low-density amorphous structure of InGaZnO4 at 5.24 grams per cubic centimetre, Ga atom (neighbours O at 1.82, 1.84 and 1.87 Å; nearest metal Zn at 2.89 Å; 1.75 Å from the defect) with the most spin in its sphere at an O vacancy holding one H (charge 0; as H on metal; the missing O was bonded to 1 Ga and 2 Zn; nearest metals Ga at 1.7 Å, Zn at 1.8 Å, Zn at 1.8 Å, In at 3.1 Å and Zn at 3.5 Å)
functional: DFT (r2SCAN)
remark: a learned potential made the glass; it may ionize in a larger cell; this form is never the stable one in HSE06
net s spin on the atom (in its PAW sphere): 0.059 electrons
net p spin on the atom (in its PAW sphere): 0.078 electrons
net d spin on the atom (in its PAW sphere): 0.010 electrons

a-GaZnO (Ga:Zn = 5:1), Ga atom (neighbours O at 1.80, 1.82, 1.84 and 1.88 Å; nearest metal Ga at 3.01 Å; 4.89 Å from the defect) at an O vacancy (charge +1; the missing O was bonded to 3 Ga; nearest metals Ga at 1.8 Å, Ga at 2.1 Å, Ga at 2.6 Å, Ga at 3.1 Å and Ga at 3.1 Å)
functional: DFT (r2SCAN)
remark: a learned potential made the glass; this form is never the stable one in HSE06
net s spin on the atom (in its PAW sphere): 0.001 electrons
net p spin on the atom (in its PAW sphere): 0.001 electrons
net d spin on the atom (in its PAW sphere): 0.001 electrons